DFT results

Calculations on beta-potassium bismuth sulfide (T = 300 K) with r²SCAN+rVV10 yield a cubic forces at classical thermal displacements percent of harmonic of 22, a four phonon percent of heat carrying phonons scattering of 14 and a tunnelling percent of conductivity of 10.
Calculations on Mn3PdO8 (R-3m) (at 600 K) with r²SCAN+U+rVV10 yield a cubic forces at classical thermal displacements percent of harmonic of 18, a four phonon percent of heat carrying phonons scattering of 7 and a tunnelling percent of conductivity of 2.
Calculations on cubic boron arsenide (F-43m) (T = 600 K) with r2SCAN yield a cubic forces at classical thermal displacements percent of harmonic of 15, a four phonon percent of heat carrying phonons scattering of 43 and a tunnelling percent of conductivity of 0.00.
Calculations on Ba4O8RhSb (Cmmm) (T = 300 K) with r2SCAN yield a cubic forces at classical thermal displacements percent of harmonic of 17, a four phonon percent of heat carrying phonons scattering of 8 and a tunnelling percent of conductivity of 8.
With r2SCAN, we obtain for Gd2Pd2O5 (P42/m) (at 600 K) a cubic forces at classical thermal displacements percent of harmonic of 22, a four phonon percent of heat carrying phonons scattering of 12 and a tunnelling percent of conductivity of 13.
With r2SCAN, we obtain for AlAuS2 (P6_3/mmc) (T = 600 K) a cubic forces at classical thermal displacements percent of harmonic of 24, a four phonon percent of heat carrying phonons scattering of 16 and a tunnelling percent of conductivity of 2.
Calculations on AuCuS4 (P2/c) (T = 300 K) with r2SCAN yield a cubic forces at classical thermal displacements percent of harmonic of 18, a four phonon percent of heat carrying phonons scattering of 7 and a tunnelling percent of conductivity of 2.
With r2SCAN, we obtain for Zn3MnSe4 (I-42m) (at 600 K) a cubic forces at classical thermal displacements percent of harmonic of 30, a four phonon percent of heat carrying phonons scattering of 27 and a tunnelling percent of conductivity of 4.
Calculations on Ca3Cu2Mg2P4 (P-3m1) (T = 600 K) with r2SCAN yield a cubic forces at classical thermal displacements percent of harmonic of 27, a four phonon percent of heat carrying phonons scattering of 12 and a tunnelling percent of conductivity of 10.
Calculations on Ba3S6UV (R-3c) (T = 600 K) with r²SCAN+rVV10 yield a cubic forces at classical thermal displacements percent of harmonic of 26, a four phonon percent of heat carrying phonons scattering of 8 and a tunnelling percent of conductivity of 21.
Calculations on CdN2Si (Pna2_1) (T = 600 K) with r2SCAN yield a cubic forces at classical thermal displacements percent of harmonic of 18, a four phonon percent of heat carrying phonons scattering of 9 and a tunnelling percent of conductivity of 4.
With r2SCAN, we obtain for HfMnS5Sr2 (Cmc2_1) (T = 600 K) a cubic forces at classical thermal displacements percent of harmonic of 27, a four phonon percent of heat carrying phonons scattering of 17 and a tunnelling percent of conductivity of 31.
With r²SCAN+rVV10, we obtain for CaSn2O3 (Pnma) (at 300 K) a cubic forces at classical thermal displacements percent of harmonic of 20, a four phonon percent of heat carrying phonons scattering of 7 and a tunnelling percent of conductivity of 3.
Calculations on CuCr2O4 (I41/amd) (at 300 K) with r²SCAN+U yield a cubic forces at classical thermal displacements percent of harmonic of 15, a four phonon percent of heat carrying phonons scattering of 12 and a tunnelling percent of conductivity of 8.
With r2SCAN, we obtain for O12PtSr4Ti3 (P4/m) (T = 300 K) a cubic forces at classical thermal displacements percent of harmonic of 14 and a four phonon percent of heat carrying phonons scattering of 15.
With r2SCAN, we obtain for BaIn2Nd2O7 (P4_2/mnm) (T = 300 K) a cubic forces at classical thermal displacements percent of harmonic of 16, a four phonon percent of heat carrying phonons scattering of 6 and a tunnelling percent of conductivity of 21.
Calculations on MgP2 (Pna2_1) (T = 300 K) with r2SCAN yield a cubic forces at classical thermal displacements percent of harmonic of 18, a four phonon percent of heat carrying phonons scattering of 7 and a tunnelling percent of conductivity of 1.
With r2SCAN, we obtain for w-BN (P63mc) (at 600 K) a cubic forces at classical thermal displacements percent of harmonic of 10, a four phonon percent of heat carrying phonons scattering of 6 and a tunnelling percent of conductivity of 0.00.
With r²SCAN+U, we obtain for Mg30NiVO32 (P4/mmm) (at 600 K) a cubic forces at classical thermal displacements percent of harmonic of 17 and a four phonon percent of heat carrying phonons scattering of 8.
Calculations on HfMg2MnO6 (R3) (T = 300 K) with r²SCAN+U yield a cubic forces at classical thermal displacements percent of harmonic of 14, a four phonon percent of heat carrying phonons scattering of 3 and a tunnelling percent of conductivity of 3.
With r²SCAN+rVV10, we obtain for Ca2P2Se6 (R-3) (T = 600 K) a cubic forces at classical thermal displacements percent of harmonic of 24, a four phonon percent of heat carrying phonons scattering of 20 and a tunnelling percent of conductivity of 12.
With r2SCAN, we obtain for FeAl3Si2 (Pbcn) (at 300 K) a cubic forces at classical thermal displacements percent of harmonic of 16, a four phonon percent of heat carrying phonons scattering of 4 and a tunnelling percent of conductivity of 9.
Calculations on CrMnSe4V (Cm) (T = 300 K) with r2SCAN yield a cubic forces at classical thermal displacements percent of harmonic of 19, a four phonon percent of heat carrying phonons scattering of 5 and a tunnelling percent of conductivity of 4.
With r2SCAN, we obtain for cadmium germanium phosphide chalcopyrite (T = 300 K) a cubic forces at classical thermal displacements percent of harmonic of 17, a four phonon percent of heat carrying phonons scattering of 11 and a tunnelling percent of conductivity of 1.
Calculations on Cl9Na2O2Pr4 (P2_1/m) (T = 300 K) with r2SCAN yield a cubic forces at classical thermal displacements percent of harmonic of 20, a four phonon percent of heat carrying phonons scattering of 15 and a tunnelling percent of conductivity of 41.
Calculations on BN6P3 (P2_1/c) (T = 600 K) with r2SCAN yield a cubic forces at classical thermal displacements percent of harmonic of 14, a four phonon percent of heat carrying phonons scattering of 6 and a tunnelling percent of conductivity of 3.
With r2SCAN, we obtain for HoO6RhSr3 (R-3c) (T = 300 K) a cubic forces at classical thermal displacements percent of harmonic of 14, a four phonon percent of heat carrying phonons scattering of 4 and a tunnelling percent of conductivity of 8.
Calculations on YBiMg2O6 (R3) (at 600 K) with r2SCAN yield a cubic forces at classical thermal displacements percent of harmonic of 22, a four phonon percent of heat carrying phonons scattering of 6 and a tunnelling percent of conductivity of 12.
With r²SCAN+rVV10, we obtain for HfS2 (hafnium disulfide) (R-3m) (T = 300 K) a cubic forces at classical thermal displacements percent of harmonic of 17, a four phonon percent of heat carrying phonons scattering of 10 and a tunnelling percent of conductivity of 1.
Calculations on BaIrLa2O8 (P2/m) (T = 600 K) with r2SCAN yield a cubic forces at classical thermal displacements percent of harmonic of 23, a four phonon percent of heat carrying phonons scattering of 15 and a tunnelling percent of conductivity of 22.
Calculations on AuCr2Se4 (Fd-3m) (T = 600 K) with r2SCAN yield a cubic forces at classical thermal displacements percent of harmonic of 29, a four phonon percent of heat carrying phonons scattering of 19 and a tunnelling percent of conductivity of 13.
Calculations on NaS2Sc (R-3m) (T = 300 K) with r2SCAN yield a cubic forces at classical thermal displacements percent of harmonic of 19, a four phonon percent of heat carrying phonons scattering of 15 and a tunnelling percent of conductivity of 2.